Q: What does r2SCAN+rVV10 give for Cd1 Mn2 V1 (#65) (remark: doubtful)?
A: The D(E) averaged from about 0.4 eV below to about 0.4 eV above EF is 0.418 states/eV per atom, the degree of spin polarisation around EF is 3.37 % and the highest spin moment of any atom is 3.766 Bohr magnetons.

Q: What does DFT-LDA give for Al2 Ga2 N3 P1 (#35)?
A: The heat of formation is -0.79 eV per atom.

Q: What does HISS give for half-Heusler TiIrSb (F-43m) (at 2 GPa)?
A: The atomic volume is 18.6 Å^3/atom.

Q: What does HSE06 hybrid DFT give for Ag2 S2 Te2 Ti1 Zn1 (#42)?
A: The atomic volume is 26.2 Å^3/atom.

Q: What does DFT (PBEsol) give for Ag1 Ce1 O1 (#129)?
A: The heat of formation is -1.87 eV per atom.

Task: estimate the HSE06 hybrid DFT result for Sn2Ge3S2Se3 (R3m) (-2.25% uniaxial strain along [0001]).
Answer: calculated lowest direct bandgap 0.472 eV

Task: estimate the r2SCAN meta-GGA result for tetragonal LiYO₂ (#141).
Answer: heat of formation -3.15 eV per atom

Q: What does mBEEF give for ZrS (P4/nmm)?
A: The D(E) averaged from about 0.2 eV below to about 0.2 eV above EF is 0.635 states/eV per atom.

Q: What does r2SCANh give for Mn1 O2 S2 Sr2 Zn1 (#8)?
A: The highest spin moment of any atom is 4.009 Bohr magnetons.

Q: What does EAM (force field) give for Co1 Ni4 Pd1 (#65) (+1.5% biaxial strain parallel to (001))?
A: The minimum optical phonon frequency ω_min at the Γ point (imaginary modes negative) is 132.8 1/cm.

Task: estimate the PET-MAD-S 1.6+D3(BJ) (machine-learned potential) result for beta-cristobalite SiO₂ (#122) ((100) plane strained biaxially by +4.5%, remaining dimensions unchanged).
Answer: E(ε) − E(0) 22.00 meV atom⁻¹ and average of the two in-plane principal stresses (tension taken as positive) 5.106 GPa

Task: estimate the DFT (PBEsol) result for Ba2NI (R-3m).
Answer: heat of formation -1.22 eV per atom

Q: What does DFT-LDA give for Al6 Cu1 Pt1 Ru4 (#12) (remark: doubtful: it includes the strain energy of another functional's geometry)?
A: The mixing energy relative to Ru₂PtAl₃ and Ru₂CuAl₃ in the Cmmm structure is -17.00 meV atom⁻¹.

Q: What does DFT-LDA give for Li2Nb2Se3S (P3m1)?
A: The effective mass of electrons is 0.49 m0.

Q: What does r2SCAN meta-GGA give for As3 Ga3 In1 Sb1 (#38) (remark: doubtful: the gap is so narrow that the bands may be inverted)?
A: The effective mass of electrons is 0.03 m0.

Q: What does N12 give for Hf2GeTiO8 (Cmmm)?
A: The heat of formation is -2.87 eV per atom.

Q: What does HSE06 hybrid DFT give for NaAcPH (P4/nmm)?
A: The heat of formation is -0.90 eV per atom.

Q: What does HSE06 hybrid DFT give for Ag2 Ba3 Mg1 (#123)?
A: The heat of formation is -0.16 eV per atom.

Task: estimate the r2SCAN+rVV10 result for C2 Fe1 N2 S2 (#12) (ε = +1.5% along [100], all other strain components zero) (remark: not the ground state; without LO-TO splitting).
Answer: highest phonon wavenumber at q = 0 (without LO–TO splitting) 2149 1/cm

Q: What does HSE06+D3 give for YHBr2 (P63/mmc) (-1.2% biaxial strain in the (0001) plane)?
A: The calculated energy gap is 4.69 eV.

Q: What does r2SCAN meta-GGA give for Br3 Li1 Sn1 (#11) (under +3.38% shear between [100] and [010]) (remark: without LO-TO splitting)?
A: The highest phonon wavenumber at q = 0 (without LO–TO splitting) is 329 1/cm.

Task: estimate the r2SCAN meta-GGA result for Br1 Cd1 I5 K1 Sb1 (#1).
Answer: atomic volume 42.9 Å^3/atom

Q: What does rVV10 give for Ag1 Au1 Br4 (#15)?
A: The heat of formation is -0.49 eV per atom.

Task: estimate the r2SCAN meta-GGA result for CsRbNaP (P63mc).
Answer: effective mass of electrons 0.19 m0